## AgCNTe in Pnnm
HSE06 results
calculated lowest direct band-gap energy E_dir: 2.830 eV

## rhombohedral Bi2ScNaO6 in R3, no. 146, -3% equibiaxial strain in (0001)
PBEsol results
calculated lowest direct band-gap energy E_dir: 0.955 eV

## rhombohedral AlIn2Y2N5 in R-3m, no. 166, +3% shear deformation between [0001] and [11-20]
HISS results
calculated lowest direct band-gap energy E_dir: 3.321 eV

## ZnAs in Pbca, -2.4% uniaxial strain along [010], other dimensions held
HSE12s results
calculated lowest direct band-gap energy E_dir: 1.482 eV